Computed values

- K₈Na₃Tl₁₃ (R3̄m), Sr-for-K substitution (12-fold site), 1-in-8 replacement: DFT (r2SCAN) substitution energy -0.39 eV
- Pd₉CuSn₂ (P4/mmm), In-for-Pd substitution (site 1 of 4), 1-in-18 replacement: PET-OMat-S (machine-learned potential) substitution energy -1.62 eV
- wolframite-type InVO₄, Mn-for-In substitution, 1-in-4 replacement: DFT (PBEsol) (remark: doubtful: two programs disagree under PBEsol) substitution energy 0.33 eV
- NaAgF₆ (R3̄), K-for-Na substitution, 1-in-4 replacement: OFR2 substitution energy -0.25 eV